* conversion of the ring substituent C(CH3)2 to C(CH2)(CH3) in adsorbed cyclo[C(C(CH3)2)CHCHC(CH3)CHCH], with release of H* onto Ru(0001): optB88-vdW//rev-vdW-DF2 (remark: not checked against measurements) reaction energy (each species adsorbed separately) -0.33 eV
* InGaZnO4 [P2/m], oxygen-aluminum pair (O_{i}–Al_{Zn}), Ga and Zn ordered in rows, charge -1, C1 symmetry, local vibrational mode: the 5th highest of 5 found about its light atoms, mostly of atoms other than the defect's O and Al: r2SCAN (remark: further local modes may be missing; may lie within the host's longitudinal optical band) share of the mode's kinetic energy (on an O 1.89 Å from the defect's Al, the higher in share of 2 such) 0.35, share of the mode's kinetic energy (on an O 1.89 Å from the defect's Al, the lower in share of 2 such) 0.13, share of the mode's kinetic energy (on a nearby O, the highest in share of 3 such) 0.10, share of the mode's kinetic energy (on a nearby O, the 2nd highest in share of 3 such) 0.06, share of the mode's kinetic energy (on an O 1.78 Å from the defect's Al) 0.06, share of the mode's kinetic energy (on a nearby O, the 3rd highest in share of 3 such) 0.04
* indium zinc oxide (amorphous, 1 In per 1 Zn), In atom (bonded to 5 O; 2.64 Å from the defect) at interstitial H (charge +1; as a hydroxyl; nearest metals In at 2.6 Å, In at 2.6 Å, In at 2.7 Å, In at 2.8 Å and In at 2.8 Å): r2SCAN (remark: not checked against measurements; a learned potential made the glass; includes a lasting rearrangement of the glass; without the cell's charged background, about 0.2 eV higher per unit of positive charge; with the core hole its sign may differ) initial-state In 1s binding-energy shift (relative to its element's mean in the defect-free film) 0.32 eV, initial-state In 1s binding-energy shift (relative to the same atom without the defect) -0.20 eV
* amorphous In-Ga-Zn oxide (In:Ga:Zn = 1:3:2), O atom (neighbours Ga at 1.85 Å (which has 4 O), Ga at 1.86 Å (3 O), In at 2.15 Å (5 O); 3.1 Å from the defect) at an O vacancy holding one H (charge 0; as H on metal; the missing O was bonded to 3 Ga; nearest metals Ga at 1.7 Å, Ga at 2.0 Å, Ga at 2.1 Å, Ga at 3.4 Å and Ga at 3.6 Å): LAK on r2SCAN geometries (remark: a learned potential made the glass; this form is never the stable one in HSE06) net s spin on the atom (in its PAW sphere) 0.008 electrons, net p spin on the atom (in its PAW sphere) 0.112 electrons
* one Mn adatom on freestanding monolayer h-BN with a ring vacancy of six atoms: rev-vdW-DF2 on r2SCAN+rVV10 geometries (remark: the same calculation in r2SCAN+rVV10 missed its lab check) binding energy (at its deepest site, against the free atom, positive if bound) 4.85 eV, energy relative to an adatom on the pristine sheet (at its deepest site) -4.69 eV
* germanium (100)-(2×1) with a single chlorine on each dimer atom, etch step (*Ge)GeCl3 + *Ge-Cl → *Ge-*Ge + GeCl4(g), where the two that stay were already bonded before the step (GeCl4 leaving, with a neighbour's Cl; once the site has reacted with 2 Cl2), 1.28 nm² cell: r2SCAN+rVV10 (remark: this method missed its lab check on barriers; includes the strain of a crowded layer) activation barrier 0.43 eV, reverse barrier (from the adsorbed products) 0.63 eV
* GeF3-SnH3 + H2O2 reaction in water (Ge–Sn bond oxidation, cluster model of GeSn), 3 further explicit waters, etchant at 1 mol/L, multistep oxidation: ωB97M-V/SMD//B3LYP-D4 (remark: this method missed its lab check; the vibrations don't confirm a saddle) Gibbs energy of the first transition state relative to the separated reactants (Sn-O forms, 25 °C) 38.8 kJ/mol
* HfZrO4 [Pc], F on O's site, polar orthorhombic phase, Hf and Zr in alternate (001) planes, charge 0, spin 1/2, on the O site with 1 Hf and 2 Zr at a mean 2.11 Å, about C1 symmetry, nucleus: F with 2 Zr at 2.20 to 2.30 Å, 1 Hf at 2.23 Å and 1 O at 2.47 Å, part of the defect, 2.2 Å from the atom with the most spin: r2SCAN on HSE06 geometries (remark: in a test radical the isotropic part was over 25% off the all-electron value) isotropic ¹⁹F hyperfine coupling a 5.49 MHz, axial ¹⁹F hyperfine coupling b (A∥ = a + 2b) 6.41 MHz
* substrate-free ZrO2 film with a thickness of 3 cation layers, cut parallel to the (111) plane of the polar Pca21 crystal, polar axis c, with 4 H2O taken up on each face per 46 Å² cell: r2SCAN on r2SCAN+rVV10 geometries (remark: not checked against measurements; some molecules are loosely bound and turn easily; sensitive to the arrangement of H) vacuum level at the polarization's positive face minus that at its negative face -0.50 eV
* wz-GaN with a cation-site Sc concentration of 29.2%, stress-free, one quasi-random Ga34Sc14N48 cell, uniform polarization reversal through the layered hexagonal structure: r2SCAN (remark: not checked against measurements) switching barrier 246.2 meV per formula unit, energy of the reversed state relative to the start, with the dopants left in place 1.2 meV per formula unit
* gas-phase dissociative electron attachment e⁻ + RhMeCl → RhCl + CH3⁻: r2SCAN-D4//ωB97X-D3(BJ) (remark: not checked against measurements) thermochemical threshold energy at 0 K 2.34 eV
* clean Si(001)-2×1, strained by +1.5% in its plane, reaction Ge (second layer) + Si (top layer) → Ge (top layer) + Si (second layer) (direct exchange between the top two layers; the two bonded atoms swap places directly, with no adatom or vacancy to help), 2.44 nm² cell: transition-state theory on HSE06-D3(BJ)//r2SCAN+rVV10 (remark: not checked against measurements; a bare dimer is flat rather than buckled in some state; a higher saddle may lie on the way; on this stretched face a flat dimer may be lower) log10 of the rate constant of crossing the barrier in s⁻¹ (400 °C) -0.8, log10 of the rate constant of crossing the barrier in s⁻¹ (600 °C) 2.5, log10 of the rate constant of crossing the barrier in s⁻¹ (800 °C) 4.6, log10 of the rate constant of crossing the barrier in s⁻¹ (1000 °C) 6.0
* non-crystalline In–Ga–Zn oxide with [In]:[Ga]:[Zn] = 1:1:2, O atom (neighbours Zn at 1.94 Å (which has 5 O), Zn at 1.97 Å (4 O), Zn at 2.12 Å (4 O), In at 2.14 Å (4 O); 3.42 Å from the defect) at an O vacancy holding two H (charge +1; as H2; the missing O was bonded to 2 In and 2 Zn; nearest metals In at 2.1 Å, Zn at 2.3 Å, In at 2.6 Å, Zn at 3.0 Å and Ga at 3.4 Å): r2SCAN (remark: a learned potential made the glass; it may ionize in a larger cell; this form is never the stable one in HSE06) net s spin on the atom (in its PAW sphere) 0.009 electrons, net p spin on the atom (in its PAW sphere) 0.069 electrons
* beta-Si3N4, hydrogen-vacancy pair (H_{i}–V_{N}), charge -2, Cs symmetry, local vibrational mode: the only one, mainly a stretch of Si-H: r2SCAN share of the mode's kinetic energy (on the defect's H) 0.97, share of the mode's kinetic energy (on a Si 1.54 Å from the defect's H) 0.02, angle of the motion from the c axis (for the defect's H) 90 degrees
* Cl-terminated Si(100)-(2×1) (initially one Cl per dimer atom) with 3.4 Cl atoms per nm² replaced by F, recoil ejection of SiF from the surface, kick along the outward normal to the group SiF as a whole, which has 3 Si-Si bonds to the surface and whose Si lies 1.93 Å below the highest atom, 1.18 nm² cell at 0 K: r2SCAN mean length of its Si-Si bonds to the surface (before the kick) 2.37 Å, Si-F bond length within the group (before the kick) 1.61 Å, total Bader charge of the group (before the kick) -0.02 e
* Cu2O(100) model of the Cu native oxide, with 5.6 bridging OH sites per nm², reaction O-H* + MoCl5 → O-MoCl4* + HCl, 1.43 nm² cell, gas at 10 Pa: transition-state theory on r2SCAN+rVV10 (remark: not checked against measurements) Arrhenius activation energy of desorption of the gaseous product (250 °C) 0.42 eV, log10 of the prefactor of desorption of the gaseous product in s⁻¹ (250 °C) 15.6, log10 of the rate constant of desorption of the gaseous product in s⁻¹ (250 °C) 11.6
* asymmetric 52.2° grain boundary (5 -11 3)/(-5 -9 7) (Σ31) in CsCl-type RuAl: r2SCAN (remark: a lower structure may exist; without spin, though a magnetic state lies lower) excess volume per area 0.31 Å, shortest Al-Al distance 2.52 Å, shortest Al-Ru distance 2.29 Å, shortest Ru-Ru distance 2.43 Å
* Mn on Mo's site beside a vacancy of Se in free-standing monolayer 2H-MoSe2: rev-vdW-DF2 most stable charge with Fermi level in mid gap 0.00 e
* interstitial Mo in amorphous Ta2O5, charge +5, Fermi level at mid-gap, mean over cells' lowest sites: HSE06 on r2SCAN geometries (remark: not checked against measurements; a learned potential made the glass) solution energy (against a free Mo atom) -8.07 eV
* wurtzite Al0.67Sc0.33N(0001) film sandwiched between two Pt(111) electrodes under short-circuit boundary conditions, 8 cation planes thick, ordered alloy with zigzag chains of the rarer cation, fcc Pt strained to fit the film, abrupt single-domain model, with 1/3 N removed and 1/3 O added for each outermost cation at its top interface, at the bottom electrode: RPBE on r2SCAN+rVV10 geometries (remark: the same calculation in r2SCAN+rVV10 missed its lab check; includes any change in the interface's bonding) change in the electron barrier on polarization switching (pointing away from the electrode minus toward it) -0.38 eV
* CuAl (110) [C2/m], outer planes as cut: Al/Al/Cu/Al at depths of 0.0/0.5/0.9/1.3 Å, axes: 12.1 × 4.1 × 6.9 Å: rev-vdW-DF2 (remark: not checked against measurements) surface energy (at mid-range chemical potentials) 1.58 J/m2, surface energy (Al-poor limit) 1.60 J/m2, surface energy (Al-rich limit) 1.56 J/m2
* bare TiN(100), reaction MoCl5 → MoCl4* + Cl* at a full inhibitor layer of acetylacetone (enol) (bound by Hacac → C5H7O2* + ½ H2; 3.4 per nm²), 1.78 nm² cell: rev-vdW-DF2//r2SCAN+rVV10 (remark: not checked against measurements) transition-state energy (relative to the separated reactants) -0.41 eV, shift of the transition-state energy by the inhibitor (inhibited less uninhibited surface, each at its best site) 4.42 eV
* Ru2P [Pnma], r2SCAN structure, axes b < a < c: r2SCAN ballistic conductance per area (across the (111) plane) 0.354 ×10¹⁵ S/m²
* gas-phase protolysis Ir(C2H4)2Cp + HCOOH → Ir(C2H4)2(HCOO) + CpH: ωB97M-V//ωB97X-D3(BJ) (remark: this method missed its lab check on activation energies) activation enthalpy at 298 K (from separated reactants, singlet path) 120.6 kJ/mol
* wurtzite AlN, tin substituting for aluminum (Sn_{Al}), in its lowest form at each charge: r2SCAN (remark: not checked against measurements) transition level above valence band (+1/-1) 3.92 eV, pressure coefficient of the transition level's height above the valence band (+1/-1) 20 meV/GPa, pressure coefficient of the transition level's depth below the conduction band (+1/-1) 22 meV/GPa
* monoclinic ZrO2, space group P21/c, with Ti substituted on 9.38% of the cation sublattice, stress-free, one quasi-random Zr29Ti3O64 cell: HSE06 (remark: not checked against measurements) shortest edge of the pseudocubic cell 5.121 Å, middle edge of the pseudocubic cell 5.164 Å, longest edge of the pseudocubic cell 5.317 Å
* solid In(C11H24N3)3 (C11H24N3 has SMILES CCN(CC)C(=NC(C)C)[N-]C(C)C), molecular crystal, space group C2/c, 2 formula units per primitive cell: rev-vdW-DF2 (remark: this method missed its lab check on differences between like compounds; this functional's sublimation energies depend on the pseudopotentials) static sublimation energy (no vibrations) 163.3 kJ/mol, sublimation enthalpy at 298 K (estimated as the static energy minus 2RT) 158.4 kJ/mol, energy to separate the crystal into unrelaxed molecules 175.3 kJ/mol, energy change of a free molecule on relaxing from its shape in the crystal -11.9 kJ/mol
* (10-10)-oriented 180° domain wall in Al0.083In0.917N with the wurtzite structure, the zigzag inversion boundary IDB*, one random arrangement of 216 sites: r2SCAN on r2SCAN+rVV10 geometries (remark: not checked against measurements) wall energy 231 mJ/m², mean barrier for the wall to move one step, held flat 409 mJ/m²
* NiSi2 [Fm-3m], free-standing 4.04 nm thick (111) film, 39 atomic layers, both faces Si-terminated and cut 0.78 Å above the next Ni layer, 300 K, current along [10-1], by projection on atomic spheres: r2SCAN share of the ballistic conductance (layer 13 from the top, Si) 1.4 %, share of the ballistic conductance (layer 14 from the top, Ni) 4.7 %, share of the ballistic conductance (layer 15 from the top, Si) 1.3 %, share of the ballistic conductance (layer 16 from the top, Si) 1.4 %, share of the ballistic conductance (layer 17 from the top, Ni) 4.9 %, share of the ballistic conductance (layer 18 from the top, Si) 1.4 %
* wurtzite ZnO [P63mc], tin-silicon pair (Sn_{Zn}–Si_{Zn}), charge +2: r2SCAN (remark: such values missed their lab check, which had only other elements) initial-state Zn 2p binding-energy shift from the perfect crystal (one atom 4.7 Å from the defect's centre) 0.87 eV
* missing O atom with 2 H atoms added, near the boundary of amorphous Al2O3 on amorphous SiO2, 0.6 Å into the amorphous Al2O3 from interface 1: TASK (remark: one site in one model; the passivant doesn't stay bonded at the defect; includes a wider rearrangement of the stack; an unsure charge correction; its depth differs with its charge; the same calculation in HSE06 missed its lab check) transition level above valence band of amorphous Al2O3 (+4/+2) 1.27 eV
* Ca5Au3 [I4/mcm], r2SCAN structure: LAK product ρλ of resistivity and mean free path (constant mean free path, along a) 22.7 ×10⁻¹⁶ Ω m², product ρλ of resistivity and mean free path (constant mean free path, along c) 24.3 ×10⁻¹⁶ Ω m², product ρλ of resistivity and mean free path (constant mean free path, from the conductivity's mean over directions) 23.2 ×10⁻¹⁶ Ω m²